CsAl2Hf4N3 (#147) was studied in r²SCAN+rVV10, where its mass density equals 6.48 g/cc, its energy relative to the most stable decomposition products equals 178 meV/atom, its cohesive energy equals 6.12 eV atom⁻¹ and its electronic density of states at the Fermi level N(EF) equals 0.35 per eV per atom.
Ga2TaSbO8 (P2/c) was studied in DFT-r2SCAN, where its mass density equals 6.67 g/cc, its energy relative to the most stable decomposition products equals 112 meV/atom and its cohesive energy equals 5.33 eV atom⁻¹.
Within DFT-r2SCAN, Lu7Zr8N16 (Cmcm) is found to have a mass density of 9.22 g/cc, an energy relative to the most stable decomposition products of 8 meV/atom, a cohesive energy of 6.88 eV atom⁻¹ and an electronic density of states at the Fermi level N(EF) of 0.17 per eV per atom.
La3MgN (Pm-3m) was studied in r²SCAN+rVV10, where its mass density equals 5.49 g/cc, its energy relative to the most stable decomposition products equals -34 meV/atom, its cohesive energy equals 4.59 eV atom⁻¹ and its electronic density of states at the Fermi level N(EF) equals 0.85 per eV per atom.
Within DFT-r2SCAN, InVO4-V is found to have a mass density of 5.79 g/cc, an energy relative to the most stable decomposition products of 57 meV/atom and a cohesive energy of 5.30 eV atom⁻¹. In experiments on InVO4 (phase not stated), the density is 4.61 g/cm³ (crystalline phase).
Within r²SCAN+rVV10, GaAl4N5 (#160) is found to have a mass density of 3.89 g/cc, an energy relative to the most stable decomposition products of 15 meV/atom and a cohesive energy of 5.67 eV atom⁻¹.
HfTiPb2 (#139) was studied in DFT-r2SCAN, where its mass density equals 11.97 g/cc, its energy relative to the most stable decomposition products equals 214 meV/atom, its cohesive energy equals 4.09 eV atom⁻¹ and its electronic density of states at the Fermi level N(EF) equals 0.52 per eV per atom.
zinc-blende BeSe (#216) was studied in r²SCAN+rVV10, where its mass density equals 4.28 g/cc, its energy relative to the most stable decomposition products equals -943 meV/atom and its cohesive energy equals 4.24 eV atom⁻¹. When it is measured, the density is 4.315 g/cm³ (sphalerite) and the cohesive energy is 725 kJ/mol (heats of formation).
Y3Os4Ga8 (#221) was studied in DFT-r2SCAN, where its mass density equals 9.71 g/cc, its energy relative to the most stable decomposition products equals 236 meV/atom, its cohesive energy equals 4.76 eV atom⁻¹ and its electronic density of states at the Fermi level N(EF) equals 0.51 per eV per atom.
Within DFT-r2SCAN, Mo3Fe3SiP2 (#189) is found to have a mass density of 8.05 g/cc, an energy relative to the most stable decomposition products of 57 meV/atom, a cohesive energy of 5.08 eV atom⁻¹ and an electronic density of states at the Fermi level N(EF) of 0.67 per eV per atom.
Within DFT-r2SCAN, BaCe2ZrN4 (Cmmm) is found to have a mass density of 7.27 g/cc, an energy relative to the most stable decomposition products of 103 meV/atom, a cohesive energy of 5.87 eV atom⁻¹ and an electronic density of states at the Fermi level N(EF) of 0.62 per eV per atom.
Ge2As2S5 (#164) was studied in r²SCAN+rVV10, where its mass density equals 4.22 g/cc, its energy relative to the most stable decomposition products equals 184 meV/atom and its cohesive energy equals 3.41 eV atom⁻¹.
Mg5Ga2Se8 (P2) was studied in DFT-r2SCAN, where its mass density equals 3.80 g/cc, its energy relative to the most stable decomposition products equals 31 meV/atom and its cohesive energy equals 3.49 eV atom⁻¹.
Rb2LiYH6 (#225) was studied in DFT-r2SCAN, where its mass density equals 2.71 g/cc and its cohesive energy equals 2.49 eV atom⁻¹.
Ba24In15AsP32 (#1) was studied in HSEsol, where its mass density equals 4.80 g/cc.
LaY2O3(OH)Se (R-3m) was studied in optB86b-vdW, where its mass density equals 5.44 g/cc.
Mo3Sb2O14 (#2) was studied in DFT-r2SCAN, where its mass density equals 4.70 g/cc, its energy relative to the most stable decomposition products equals 40 meV/atom and its cohesive energy equals 5.04 eV atom⁻¹.
Li2MgZrO4 (#44) was studied in DFT-r2SCAN, where its mass density equals 4.03 g/cc, its energy relative to the most stable decomposition products equals 14 meV/atom and its cohesive energy equals 5.68 eV atom⁻¹.
Within DFT-r2SCAN, Ba4Zr4Al14Te (#10) is found to have a mass density of 3.69 g/cc, an energy relative to the most stable decomposition products of 101 meV/atom, a cohesive energy of 4.15 eV atom⁻¹ and an electronic density of states at the Fermi level N(EF) of 0.45 per eV per atom.
Pt2NiGa (#139) was studied in DFT-r2SCAN, where its mass density equals 15.60 g/cc, its energy relative to the most stable decomposition products equals 15 meV/atom, its cohesive energy equals 5.17 eV atom⁻¹ and its electronic density of states at the Fermi level N(EF) equals 0.49 per eV per atom.
KZr2O3 (#194) was studied in DFT-r2SCAN, where its mass density equals 5.51 g/cc, its energy relative to the most stable decomposition products equals 242 meV/atom, its cohesive energy equals 6.06 eV atom⁻¹ and its electronic density of states at the Fermi level N(EF) equals 0.32 per eV per atom.
Cu2Ga2TeS3 (#5) was studied in DFT-r2SCAN, where its mass density equals 4.95 g/cc, its energy relative to the most stable decomposition products equals 42 meV/atom and its cohesive energy equals 3.64 eV atom⁻¹.
Within DFT-r2SCAN, LiCuMgSiS4 (#4) is found to have a mass density of 2.70 g/cc, an energy relative to the most stable decomposition products of 3 meV/atom and a cohesive energy of 4.05 eV atom⁻¹.
C-type Pr2O3 was studied in DFT-r2SCAN, where its mass density equals 6.13 g/cc and its energy relative to the most stable decomposition products equals -440 meV/atom. Experiment gives it a density of 6.32 g/cm³ (cubic, theoretical density).